Calculated properties

With r²SCAN, we obtain for diffusion of the interstitial N along the (211) twin boundary in θ-CuAl2 (remark: not checked against measurements) an energy change on moving the defect from bulk CuAl2 to the boundary (negative if energetically favourable) of -0.22 eV.
With GGA-PBEsol, we obtain for diffusion of the Al self-interstitial along the coincidence interface of Al-terminated θ-CuAl2(001) with O-terminated α-quartz SiO2(0001) (matched at 3:5 surface cells, rotated by 15°, SiO2 strained by 3.5% and -0.4%) (remark: the same calculation in r2SCAN missed its lab check; an idealized interface; the defect's lowest form includes an antisite, and might come apart) an energy change on moving the defect from bulk CuAl2 to the boundary (negative if energetically favourable) of -1.32 eV.
With GGA-PBEsol, we obtain for diffusion of the Cu self-interstitial along the metastable form of the coincidence interface of Al-terminated θ-CuAl2(001) with Ta-terminated WC-type TaN(0001) (domain-matched at 3:15 surface unit cells, 15° twist, TaN carrying strains of 0.1% and -3.7%) (remark: the same calculation in r2SCAN missed its lab check; an idealized interface; the clean interface may be only metastable) an energy change on moving the defect from bulk CuAl2 to the boundary (negative if energetically favourable) of -1.06 eV.